With DFT (PBEsol), we obtain for an Ag_{i} (q = 0) center in KAgRuCl6 [P312, no. 149] (vs. pure elements, 27 atoms/cell) a formation energy E_f of -0.28 eV.
Calculations on Mo5B2As [I4/mcm] with HSE06 hybrid DFT yield a volume per atom of 12.6 Å^3/atom.
With DFT-LDA, we obtain for the (11-20) face of InBiTe2 [R3m, no. 160] (t_film = 13.1 Å) an electron affinity χ of 4.07 eV.
With r2SCAN meta-GGA, we obtain for the (0001) surface of FeCu2Al4 [R-3m] (13.2 Å film) an electronic DOS in a window of about ±0.2 eV centered on the Fermi energy of 0.350 states/eV per atom, a spin polarization ratio near the Fermi energy of 29.44 % and a maximum spin magnetic moment on a single atom of 1.295 μB.